MgO, Ti_Mg-Li_Mg complex, charge 0, spin 1/2, about Cs symmetry by r2SCAN on HSE06 geometries => net spin on all the Li atoms 0.00 electrons, net spin on all the Mg atoms 0.01 electrons, net spin on all the O atoms 0.10 electrons, net spin on all the Ti atoms 0.88 electrons